{"compound": "Ti6Rh7Al16", "space_group": "Fm-3m", "system": "substitutional manganese impurity at the titanium site, sublattice concentration 1/6", "method": "HISS", "density of states within about 0.4 eV of the Fermi level [states/eV per atom]": 0.227}